{"formula": "OH-terminated α-cristobalite SiO2(101) with 4.9 OH nm⁻² as single silanols", "case": "reaction O-SiCl3* + H2 → O-SiHCl2* + HCl (co-reactant's ligand exchange; following O-H* + SiCl4 → O-SiCl3* + HCl; the grafted Si is bonded to one O of the surface), in-plane supercell area of 1.63 nm²", "xc": "r2SCAN+rVV10", "remark": "not checked against measurements", "E_ads before reaction (negative = bound) [eV]": -0.07, "final-state energy with the by-product desorbed, referenced to the isolated reactants [eV]": 0.95, "final-state energy with the by-product desorbed, referenced to the isolated reactants (best site found) [eV]": 0.87, "E(adsorbed products before desorption) − E(separated reactants) [eV]": 0.71, "desorption energy of the gas-phase product [eV]": 0.25}